Computed values

Calculations on a Ru atom (in C14H17Ru; bonded to 10 C) of the adsorbed product of the step Ru(EtCp)2 → C14H17Ru* + H* (Ru(EtCp)2 dissociates at a C-H bond of an ethyl's CH3) on bare (0001)-oriented ruthenium surface (coverage 0.99 per nm²) with PBEsol ΔSCF on r²SCAN+rVV10 geometries (remark: not checked against measurements; the product may have lower forms; a charge-transfer final state, so the main line may lie higher; less sure for a transition metal in a compound) yield a core-level Ru 3d5/2 binding-energy shift (relative to Ru bonded to 10 C in gaseous Ru(EtCp)2, after adding the adsorbate-free surface's work function) of 0.00 eV.
With rev-vdW-DF2 with HSE06 band edges, we obtain for P at an interstitial site (P_{i}) in bixbyite In2O3 (with the pure elements as reservoirs) (remark: a lower state may be missing; an unsure finite-size correction; not checked against measurements) a defect formation energy E^f for a mid-gap Fermi level of -2.30 eV and an energetically most favorable charge state, Fermi level halfway between VBM and CBM of 5 e.
With PBEsol on r²SCAN geometries, we obtain for an extra Cd atom in organosilicate glass (SiCOH) with CH2 as a quarter of its bridges (charge +2, Fermi level at mid-gap, mean over cells' lowest sites) (remark: not checked against measurements; the glass is a bond-switching model) a solution energy with bulk cadmium as the reference state of 4.23 eV and a solution energy (atomic Cd reference) of 3.03 eV.
With one-shot HSE06 on r²SCAN+rVV10 orbitals and geometries, we obtain for a substrate-free brookite-type TiO2 film ((001) orientation, 10 cation layers) (indexed on a 9.2 × 5.4 × 5.1 Å cell, bare) (remark: not checked against measurements; one-shot gaps come out too wide in this compound; the k-mesh can miss a band edge) an electron affinity (EA) based on the bulk conduction band edge, averaged over the top and bottom surfaces of 3.93 eV.
Calculations on the band of the rock of CH3 bonded to N (mixed with the rock of CH3 bonded to C; rock of CH2 bonded to C and N; the higher in wavenumber of 2 such; 3 modes per cell) at the reacting site after the step O-H* + Hf(NEtMe)4 → O-Hf(NEtMe)3* + HNEtMe on OH-terminated α-cristobalite SiO2(101) with 4.9 single Si-OH groups per nm² (1.6 nm² cell) with r²SCAN+rVV10 (remark: the product may have lower forms) yield a contrib. of named motion to band of 30 %.
With HSE06 on r²SCAN geometries, we obtain for an In atom (bonded to 5 O; 3.94 Å from the defect) at an O vacancy (charge +2; the missing O was bonded to 1 In, 1 Ga and 2 Zn; nearest metals Zn at 1.9 Å, In at 2.4 Å, Zn at 2.8 Å, Ga at 2.8 Å and Ga at 3.6 Å) in a-InGaZnO (In:Ga:Zn = 2:1:1) (remark: such values missed their lab check, which had only other elements; a learned potential made the glass; includes a lasting rearrangement of the glass) a C_Q(¹¹⁵In) of 260 MHz.
With rev-vdW-DF2, we obtain for CH3N(C)CH2CHNC on the Al/Co-terminated (110) surface of CoAl a nearest-neighbour C_ads–Co_surf distance of 1.86 Å, a nearest-neighbour C_ads–Al_surf distance of 2.21 Å, a largest C-N bond length inside the adsorbate of 1.48 Å and a d(C–C) in the adsorbate of 1.51 Å.
Calculations on an O atom (bonded to 3 In at 2.04 to 2.21 Å) in indium gallium oxide (amorphous, 3 In per 1 Ga) (defect-free, quenched sample 1) with HSE06 on r²SCAN geometries (remark: such values missed their lab check; a learned potential made the glass) yield a C_Q (e²qQ/h) of ¹⁷O of -1.97 MHz.
With ωB97M-V//ωB97X-D3(BJ), we obtain for gaseous GeF(dmamp) (name: (1-dimethylamino-2-methyl-2-propoxo)fluorogermanium) a Ge 4p character of the orbital vacated on vertical ionization of 29 %, a Ge 4s character of the orbital vacated on vertical ionization of 27 %, an O 2p character of the orbital vacated on vertical ionization of 12 %, a F 2p character of the orbital vacated on vertical ionization of 8 %, a N 2p character of the orbital vacated on vertical ionization of 8 % and a C 2p character of the orbital vacated on vertical ionization of 8 %.
Calculations on an O atom (neighbours Ga at 1.86 Å (which has 5 O), Zn at 1.91 Å (4 O), In at 2.06 Å (5 O); 2.53 Å from the defect) at an O vacancy (charge +2; the missing O was bonded to 1 In and 2 Ga; nearest metals In at 1.8 Å, Ga at 1.9 Å, Ga at 2.2 Å, Ga at 3.5 Å and Zn at 3.7 Å) in a-InGaZnO (In:Ga:Zn = 1:2:1) with r²SCAN with a full core hole (remark: such values missed their lab check; a learned potential made the glass; includes a lasting rearrangement of the glass) yield an O K-edge XANES onset shift (same atom, with defect minus without) of -0.83 eV and an O K-edge XAS centroid shift vs. the same atom in the defect-free structure of 0.83 eV.
Calculations on the Σ37 (743)[-111] symmetric tilt grain boundary in CsCl-type RhAl with RPBE (remark: not checked against measurements; may depend on the cell's size) yield a GBE (grain boundary energy) of 1.070 J m⁻².
With HSE06, we obtain for a Si dangling bond (backed by three Si, a centre of the Pb family) near the interface of nitrided SiO2/Si(001) (1.0 Å into the Si from interface 1) (remark: one site in one model; one charge is only metastable; this method failed its lab check) a +1/0 CTL with respect to the VBM of Si of -0.23 eV, an Ec − E(+1/0), Si of 1.35 eV, a defect level (+1/0) above EV of a-SiO2 of 3.59 eV and a depth of the (+1/0) defect level below the conduction band edge of amorphous SiO2 of 3.89 eV.
Calculations on a Si vacancy near the Si3N4/Si(001) interface (1.1 Å into the Si from interface 2, at a site bonded to 2 N + 2 Si) with HISS (remark: one site in one model; includes a wider rearrangement of the stack; the same calculation in HSE06 missed its lab check) yield an effective correlation energy U_eff at charge state -1 of 0.52 eV.
Calculations on an isolated pair of neutral Mo and Bi atoms (lowest electronic state found, relative to the separate atoms) with scalar-relativistic MP2 (remark: not checked against measurements; lacks spin-orbit coupling, which matters here) yield a potential energy of interaction with the atoms 1.2 Å apart of 133.0 eV, a potential energy of interaction with the atoms 1.3 Å apart of 89.52 eV, a potential energy of interaction with the atoms 1.4 Å apart of 60.44 eV, a potential energy of interaction with the atoms 1.5 Å apart of 41.00 eV, a potential energy of interaction with the atoms 1.6 Å apart of 27.11 eV and a potential energy of interaction with the atoms 1.8 Å apart of 11.14 eV.
With RPBE on rescaled r²SCAN geometries, we obtain for the Ru-P pair (Ru on Cu's site and P on Cu's site) in Cu in Fm-3m (108-site supercell, 3.63 Å apart, on lattice sites 3.57 Å apart, sharing 4 host neighbours) (remark: the same calculation in r2SCAN missed its lab check on indium's pairs in Cu and Ag) an E_bind (> 0 attractive, < 0 repulsive) of -0.062 eV.
With r²SCAN, we obtain for an O atom (bonded to 1 In and 3 Zn; 3.20 Å from the defect) at interstitial H (charge +1; as a hydroxyl; nearest metals Zn at 2.4 Å, Zn at 2.5 Å, Zn at 2.6 Å, Zn at 2.6 Å and Zn at 2.7 Å) in indium zinc oxide (amorphous, 1 In per 5 Zn) (remark: not checked against measurements; a learned potential made the glass; includes a lasting rearrangement of the glass; without the cell's charged background, about 0.2 eV higher per unit of positive charge; with the core hole its sign may differ) a ΔEB(O 1s, initial state) with respect to the pristine-film O average of 0.32 eV and an initial-state ΔBE(O 1s) vs. the same atom without the defect of 0.05 eV.
With PBEsol on r²SCAN geometries, we obtain for the model's 2 O atoms bonded to two Si and one Ta in the amorphous SiO2 in a stack of sandwich of non-crystalline SiO2 between TaN(001) slabs (oxygen content raised by 4.0 atoms per nm²) (remark: atoms' shifts narrowly missed their lab check; one small model of the interface; the shift's zero is unsure by a few tenths of an eV) an average O 1s binding energy shift without final-state screening, with zero at the mean line in amorphous SiO2 at a distance of 3 to 5.5 Å from the metal of 0.80 eV, a lowest O 1s binding energy shift in the initial-state approximation, relative to the average binding energy in amorphous SiO2 at 3–5.5 Å from the metal of 0.72 eV and a highest O 1s binding energy shift without final-state screening, with zero at the mean line in amorphous SiO2 at a distance of 3 to 5.5 Å from the metal of 0.89 eV.
Calculations on the reaction CCHCHCO* → CCCHCO* + H* on Mo(110) with rev-vdW-DF2 (remark: not checked against measurements) yield a ΔE of reaction with adsorbates at infinite separation of 0.06 eV.
Calculations on the reaction Ti(N(CH3)2)2Cl2* → Ti(N(CH3)2)Cl2* + N(CH3)2* on N/Ti-terminated TiN(100) with RPBE//rev-vdW-DF2 yield an Ea from the adsorbed reactant of 1.51 eV and an ETS − E(gas-phase reactant) of 0.86 eV.
With ωB97X-D3(BJ), we obtain for gaseous ZrCl4(thf)⁻ (doublet, anion of: tetrachloro(tetrahydrofuran)zirconium) an E_ZPE of 3.373 eV.
With PBE0-D3(BJ)//ωB97X-D3(BJ), we obtain for gaseous RhBr2 (name: rhodium dibromide) (remark: not checked against measurements) an ionisation energy (vertical) of 9.52 eV, a vertical EA of 3.21 eV, an adiabatic electron affinity (EA_a) of 3.30 eV and a negative-ion vertical detachment energy of 3.40 eV.
Calculations on B at an interstitial site (B_{i}) in Co in P63/mmc (ferromagnetic, under 1 bar each of B2H6 and H2, if no compound forms) with PBEsol on rescaled RPBE geometries (remark: the same calculation in RPBE missed its lab check on heats of solution; beyond the dilute limit, so only a formal value) yield a log10 of the equilibrium concentration of dissolved B in atoms per host atom at 100 °C of -1.8, a log10 of the equilibrium concentration of dissolved B in atoms per host atom at 400 °C of 1.2 and a log10 of the equilibrium concentration of dissolved B in atoms per host atom at 800 °C of 2.7.
Calculations on the P-Mg pair (P_{Si}–Mg_{Si}) in beta-Si3N4 (charge 0, C1 symmetry, local vibrational mode: the only one, mainly a stretch of N-P) with HSE06 at r²SCAN's lattice yield a ν_harm of 1222 1/cm.
With HSE06, we obtain for the F-F pair (F_{O}–F_{O}) in monoclinic HfO2 in P21/c (charge -1, spin 1/2, on the O site with 3 Hf at a mean 2.08 Å and the O site with 3 Hf at a mean 2.08 Å, about C1 symmetry, nucleus: O with 3 Hf at 2.02 to 2.09 Å, 3.64 Å from the atom with the most spin) a ¹⁷O HFC principal value Aii (lowest in magnitude) of -7.98 MHz, a principal component of A(¹⁷O) with the second-largest magnitude of -8.60 MHz, a largest-magnitude principal value of the ¹⁷O hyperfine tensor of -22.8 MHz and an A_iso^core(¹⁷O) of 3.36 MHz.
With r²SCAN-D4//ωB97X-D3(BJ), we obtain for the gas-phase reaction Hf(CH3O)3Cp + cyclo[NHSiH2NHSiH2] → Hf(cyclo[NSiH2NHSiH2])(CH3O)2Cp + CH3OH (second reactant: a molecular model of a silazane ring of two Si; surface modeled: silicon nitride) (remark: not checked against measurements; the saddle lies below the separated products; a structure keeps a stray imaginary mode) an activation enthalpy ΔH‡ at 298 K for the singlet pathway from isolated reactants of 29.1 kJ/mol.
Calculations on one V atom on a free-standing 1H-MoS2 sheet with a MoS3 vacancy complex cut from the top side, three S neighbours of the missing Mo being absent with RPBE on r²SCAN+rVV10 geometries (remark: not checked against measurements; the top is a crossing of two electronic states; leaving the opening costs more) yield an out-of-plane diffusion barrier across the sheet from the top side, from the landing site of 0.11 eV and a bottom-to-top penetration barrier (Eb) from the as-landed adsorbed state of 0.41 eV.
With r²SCAN, we obtain for C at an interstitial site (C_{i}) in Al8 Mo3 in C2/m (cell with β = 101°) a relaxation volume in a 220-site supercell of 5.5 Å³ and a distance from the point-defect atom to the closest aluminum atom of 1.98 Å.
Calculations on polar o-phase (Pca21) HfO2 containing uncompensated O vacancies at a site concentration of 6.25% (stress-free, Hf32O60 cell, uniform polarization reversal with oxygen crossing the cation planes, through Pbcm) with PBEsol (remark: not checked against measurements) yield a ΔEsw (switching barrier) of 112.4 meV per formula unit, a reaction energy of polarization switching, E_final − E_initial, without dopant rearrangement of 0.0 meV per formula unit and a c-axis spontaneous polarization, half the polarization change on switching of 65.1 μC/cm².
Calculations on a Mn-on-Al substitution (Mn_{Al}) in alpha-Al2O3 in R-3c (charge +1, 3 unpaired electrons) with PBEsol yield a separation between the manganese atom and each of its 3 nearest oxygen atoms of 1.87 Å, a radial force constant kr between Mn and each of its 3 nearest O neighbours of 8.9 eV/Å², a Mn–O distance (4th to 6th nearest O atoms) of 1.93 Å and a radial spring constant between manganese and the 4th to 6th closest oxygen atoms of 5.7 eV/Å².
With HSE06 ΔSCF on r²SCAN geometries, we obtain for a Zn atom (neighbours O at 1.99, 2.02, 2.06, 2.08 and 2.09 Å; nearest metal In at 2.92 Å) in amorphous In-Ga-Zn oxide (In:Ga:Zn = 10:1:1) (defect-free, quenched sample 4) (remark: not checked against measurements; a learned potential made the glass) a Zn 2p binding energy relative to the average for zinc in the defect-free film of -0.18 eV.
With HSE06 ΔSCF on r²SCAN geometries, we obtain for a Ga atom (neighbours O at 1.88, 1.88, 1.88, 2.05 and 2.10 Å; nearest metal Zn at 2.95 Å) in a-InGaZnO (In:Ga:Zn = 2:2:1) (defect-free, quenched sample 2) (remark: not checked against measurements; a learned potential made the glass) a Ga 2p binding energy relative to the average for gallium in the defect-free film of 0.05 eV.
Calculations on the gas-phase reaction ZnMe(NEt2) → ZnMe(NHEt) + C2H4 with ωB97M-V//PBE0-D3(BJ) (remark: not checked against measurements) yield an enthalpy of activation at 298 K (one step) of 267.5 kJ/mol, a one-step free-energy barrier, ΔG‡, at T = 298 K and p = 1 bar of 265 kJ/mol, a one-step free-energy barrier, ΔG‡, at T = 500 K and p = 1 bar of 263 kJ/mol and a one-step free-energy barrier, ΔG‡, at T = 700 K and p = 1 bar of 262 kJ/mol.